| Crystal | Space group | Functional | Electron effective mass m* [mₑ] |
|---|---|---|---|
| KIF2 | P63/mmc | r²SCAN | 0.84 |